Simulation summary

[ωB97M-V/SMD//B3LYP-D4 with no outer waters] aqueous [Pb(C6H5O7)(H2O)2]⁻, roughly square pyramidal, singlet, ligand bound by 1 alcohol OH and 2 carboxyl O, protonated at coordinated alcohol O; ligand, in any protonation state: citrate: intrinsic atomic orbital charge on Pb = 1.29 e, intrinsic atomic orbital charge on the citrate ligand = -2.42 e, mean intrinsic atomic orbital charge per water ligand = 0.07 e, intrinsic atomic orbital charge on the most positive H = 0.421 e
[ωB97M-V/SMD//B3LYP-D4 with no outer waters] [Pb(C₆H₄O₂)(H₂O)₂] in water, distorted seesaw, singlet, ligand bound by 2 phenolic O; ligand, in any protonation state: catecholate: intrinsic atomic orbital charge on Pb = 1.24 e, intrinsic atomic orbital charge on the catecholate ligand = -1.42 e, mean intrinsic atomic orbital charge per water ligand = 0.09 e, intrinsic atomic orbital charge on the most positive H = 0.421 e
[ωB97M-V/SMD//B3LYP-D4 with no outer waters] [Pb(C₅H₇O₂)(H₂O)₃]⁺ cation in water, roughly square pyramidal, singlet, ligand bound by 2 carbonyl O; ligand, in any protonation state: acetylacetonate: intrinsic atomic orbital charge on Pb = 1.30 e, intrinsic atomic orbital charge on the acetylacetonate ligand = -0.55 e, mean intrinsic atomic orbital charge per water ligand = 0.08 e, intrinsic atomic orbital charge on the most positive H = 0.425 e
[ωB97M-V/SMD//B3LYP-D4 with no outer waters] [Pb(NO₃)₂(H₂O)₂] in water, roughly pentagonal pyramidal, singlet, ligand bound by 4 O; ligand, in any protonation state: nitrate (remark: a structure keeps a stray imaginary mode): intrinsic atomic orbital charge on Pb = 1.34 e, mean intrinsic atomic orbital charge per NO3 ligand = -0.79 e, mean intrinsic atomic orbital charge per water ligand = 0.12 e, intrinsic atomic orbital charge on the most positive H = 0.429 e